Computed values

Crystal & Method & Ta-H bond length in the first product (bond formed by the reaction) [Å] & Mayer bond order of the first product's new tantalum–hydrogen bond & Partial atomic charge (Hirshfeld) on Ta in product 1 [e] & Distance between the newly bonded H and C atoms in the second product [Å] & H–C Mayer bond order in the second product (new bond) \\
\hline
gas-phase proton-transfer reaction TaH2(CH3)Cl2 + H2 → TaH3Cl2 + CH4 & ωB97X-D3(BJ) & 1.73 & 0.95 & 0.52 & 1.10 & 1.00 \\